AlHfTaN₄ (P2₁/c) by TASK -> calculated min. direct gap minus E_g (TASK mGGA) 0.56 eV
Ba₃MgO₄ (R3̄c) by r²SCAN -> modulus of elasticity in shear 32 GPa, Young's modulus (Y) 84 GPa
BiTe2 (P-3m1) by rev-vdW-DF2 -> mass density 7.63 g/cm³, energy relative to the most stable decomposition products 91 meV per atom, DOS at the Fermi level 0.72 per eV per atom
SrCa₂O₃ (110) surface (I4/mmm) by r²SCAN -> E_vac − E_VBM 3.85 eV